Calculated properties

formula & method & interface energy [J/m²] \\
\hline
V5Si3 on SiGe(110) & r2SCAN & 1.64 \\
Nb$_3$In contact to H-terminated diamond(111) & r2SCAN & 0.71 \\
PtSi on InAlAs2(110) & r2SCAN & 0.77 \\
Y$_5$Si$_3$ contact to Si(100), with Sr segregation & r2SCAN & 0.19 \\
Ti$_5$Si$_3$ contact to AlGaN$_2$(000$\bar{1}$) & r2SCAN & 0.09 \\
Ta$_5$Si$_3$ contact to Si(100), with Ba segregation & r2SCAN & 1.31 \\
RhSn$_2$ contact to SiGe(100) & r2SCAN & 0.67 \\
ScNiGa$_2$ contact to InP(110) & r2SCAN & 0.35 \\